DFT results

SCAN+rVV10 run on rhombohedral CuAgAl2O4 (space group R-3m), 1 + 1 superlattice finished: CBM effective mass = 0.77 mₑ
PET-OMat-S (machine-learned potential) run on tetragonal Ru2Ni4Al2C (space group P4/mmm) finished: average volume per atom = 11.8 Å³ per atom
SevenNet-0 (machine-learned potential) run on orthorhombic Zr2NbVC2N2 (space group Pmm2), 1 + 1 superlattice finished: incompressibility = 261 GPa
DFT-PBEsol run on tetragonal Pt2AuZn (space group P4/mmm) finished: near-Fermi-level density of states (DOS, window half-width ≈ 0.4 eV) = 0.671 states/eV per atom, G_H = 60.79 GPa, isotropic Young's modulus in the Voigt–Reuss–Hill (VRH) scheme = 166.7 GPa, elastic modulus C11 = 263.7 GPa, elastic modulus C12 = 191.0 GPa, elastic modulus C13 = 190.2 GPa
optB88-vdW run on monoclinic Zr2CoNiGe2 (space group P21/c), 2 + 2 superlattice (remark: doubtful: it includes the strain energy of another functional's geometry) finished: formation energy = -0.70 eV atom⁻¹
DFT-r2SCAN run on fluorite-type PtAl2 (space group Fm-3m) finished: polycrystalline Poisson's ratio ν (Hill average) = 0.359, polycrystalline longitudinal sound velocity = 5.016 km s⁻¹, shear sound speed (polycrystalline) = 2.354 km s⁻¹, θ_D from elastic constants = 306.1 K
DFT-PBEsol run on rhombohedral Ti2Pd3Pt3 (space group R-3m), 2 + 2 superlattice finished: average volume per atom = 14.6 Å³ per atom
rVV10 run on boron monoselenide, sheet, two layers, turned 180°, Se over a hollow finished: E_vac − E_CBM = 3.26 eV
DFT-r2SCAN run on tetragonal Li4Ag (space group I4/m) finished: formation energy = -0.10 eV atom⁻¹
DD-PBE0 run on tetragonal dialuminum tritelluride (space group I41md) finished: theoretical energy band gap = 2.55 eV; vs measured: Al2Te3 (phase not stated): band gap = 2.5 eV
HSE12s run on orthorhombic TbYCuInC (space group Pmmm), 3 + 3 superlattice finished: net spin moment = 1.25 μB per atom
DFT-HSE06 run on Ru2Co2Cu2AlGa (space group P4mm), 1 + 1 superlattice finished: net spin moment = 0.65 μB per atom